Computed values

| Formula | Space group | Case | Method | Remark | Result |
|---|---|---|---|---|---|
| Ge:Mg (Fd-3m, 3.12 at.% substitutional, N_Mg = 1.4×10²¹ cm⁻³) | - | periodic neutral impurities, r2SCAN lattice of the undoped host, spin-orbit coupling neglected, conduction band minimum taken at the L point | LAK on r2SCAN geometries | not checked against measurements | number of free holes per dopant atom 2 |
| SiICH3* → CH3* + SiI* on the Si-terminated HfSi(210) surface (b < c < a) | - | - | rev-vdW-DF2 | not checked against measurements | energy of reaction with all species adsorbed separately 0.70 eV |
| Al(CH3CH(CH2)CH3)2(CH2CHCH2)(ads) → Al(CH3CH(CH2)CH3)2(ads) + CH2CHCH2(ads) on the Al-terminated Ni2Al3(10-11) surface | - | - | optB88-vdW//rev-vdW-DF2 | this method puts whole depositions too far uphill | energy of reaction with all species adsorbed separately -0.52 eV |
| α-quartz SiO2 | - | Ag_Si defect, charge +1, spin 1, about C1 symmetry, nucleus: O with 2 Si at 1.60 to 1.62 Å, 2.54 Å from the atom with the most spin | HSE06 | a lower, rearranged state exists; may be spin-contaminated | spin-up minus spin-down p occupation in the atom's PAW sphere 0.066 electrons |
| AlSb | F-43m | O on Sb's site at the Al core of the 30° Shockley partial, Burgers vector 1/6⟨112⟩, line along ⟨110⟩, glide plane (111), core structure: glide set, with its core atoms paired along the line, one defect per 17.5 Å of line | HSE06 on r2SCAN geometries | not checked against measurements; includes the potential of a charged line, which depends on the cell | charge transition level ε(+1/-1) at the dislocation core, relative to the bulk VBM 0.94 eV |
| bare anatase TiO2(101) | - | ordered monolayer of the carboxylic acid C7HF5O2 (R-COOH → RCOO* + H*, R = pentafluorophenyl, H* on a surface anion), 2.58 molecules per nm², 1 per cell | rev-vdW-DF2 | not checked against measurements | grafting energy per molecule from the vapour onto the ungrafted surface (favourable when negative) -1.72 eV; reaction energy per unit area relative to the uncoated surface and gas-phase molecules (negative = favorable) -4.4 eV/nm² |
| rutile GeO2 | - | As_Ge–Si_Ge pair, charge 0, spin 1/2, about C2v symmetry, nucleus: O with 2 Ge at 1.86 to 1.88 Å and 1 As at 1.95 Å, 1.95 Å from the atom with the most spin, mean of 2 alike | HSE06 | this charge is never the stable one | spin-up minus spin-down p occupation in the atom's PAW sphere 0.054 electrons |
| Hf_Zn-doped Zn2SnO4 (P4122) at 6.25% site fraction, 1.5×10²¹ Hf/cm³ | - | periodic neutral impurity centers of point group 2, first coordination shell of 6 O, pristine r2SCAN lattice vectors, non-SOC calculation | r2SCAN | not checked against measurements | theoretical bandgap of the undoped material 2.006 eV |
| gaseous AsCl2(NHtBu) | - | name: (tert-butylamino)dichloroarsine | CCSD(T)//ωB97X-D3(BJ) | not checked against measurements; the ion is at best metastable | adiabatic ionization energy 8.72 eV |
| aqueous cleavage of the Si-C bond of SiH-CH2 at a corner of the cage Si4(CH2)6, whose other corners bear H (a cluster model of SiC) by F⁻ | - | with 3 extra explicit water molecules and 1 M etchant, via an associative route | ωB97M-V/C-PCM//B3LYP-D4 | this method missed its lab check | ΔG(separated reactants → reactant complex) at 25 °C 45.9 kJ/mol; activation free energy from the separated reactants to the first transition state (Si–F bond formation) at 25 °C 126.3 kJ/mol; Gibbs free energy change for forming the intermediate adduct from the separated reactants at 25 °C 116.1 kJ/mol; ΔG of the product complex vs. separated reactants (25 °C) 31.4 kJ/mol |
| aqueous [BiBr(H2O)7]²⁺ | - | dodecahedral, singlet | B3LYP-D4/C-PCM with no outer waters | - | O–H bond length for the most positively charged H 0.972 Å; zero-point energy correction 443.6 kJ/mol; CN(Bi) 8 |
| CH3CH2OH(ad) on a Ru(0001) slab preloaded with 2.5 acac ligands per nm² | - | 1.59 nm² cell, acac: acetylacetonate | RPBE//rev-vdW-DF2 | the same calculation in rev-vdW-DF2 missed its lab check on clean surfaces; the clean surface's cell may differ in width | E_ads − E_ads(clean surface), positive if weaker 0.36 eV |
| Cu substituting for W at the tetragonal WSi2(110)/Ta-terminated WC-type TaN(0001) coincidence interface | - | one impurity atom per 0.71 nm², near-coincidence match of 4:9 surface cells, in-plane rotation 0.2°, misfit accommodated by straining TaN 3.1% and 2.3% | RPBE | not checked against measurements; an idealized interface, with no sites tried inside the TaN | impurity segregation energy at the most favourable site with respect to a substitutional lattice site in bulk WSi2 (negative = exothermic) -2.10 eV |
| H interstitial close to the Ge(001)/HfO2 interface | - | 3.8 Å into the amorphous HfO2 from interface 1, the upper (001) face of Ge against HfO2, bonded to 1 O at charge +1, bonded to 3 Hf at charge -1 | TASK | one site in one model; a metastable level in HSE06; includes a wider rearrangement of the stack; its rebonding leaves an atom further out short of a bond; the same calculation in HSE06 missed its lab check | energy of the 0/-1 charge transition level above the valence-band maximum of germanium 0.04 eV |
| amorphous InGaZnO4 with 6.9 OH per nm² | - | etch step *Zn + *OH + HF(g) → *Zn-F + H2O(g) (HF turning OH into H2O, with its F going to Zn), 1.16 nm² cell | rev-vdW-DF2//r2SCAN+rVV10 | not checked against measurements; a better way to the gas may need less; one patch of a glass that a learned potential made; the saddle covers only part of the step; the surface is metastable, as it has a lower form | effective activation energy E_a,eff (largest uphill climb from any state to a later one, desorption included) 1.38 eV |
| a-HfO2 (6.7 OH/nm²) | - | surface O atom (bonded to 2 H and Hf; donating 2 H bonds to Cl; 0.2 Å above the adsorbate-free surface's top heavy atom) beside intact adsorbed WCl6, surface coverage 0.84 nm⁻² | PBEsol ΔSCF on r2SCAN+rVV10 geometries | its lab check passed, but had no case like this; one small patch, and a learned potential made the glass; at best metastable, as a reacted form is lower; a bond of the surface opens | O 1s binding energy (referenced to the vacuum level of the adsorbate-free surface, calibrated to one measured line) 537.58 eV; E_B(O 1s) − E_B(substrate O 1s) 3.07 eV |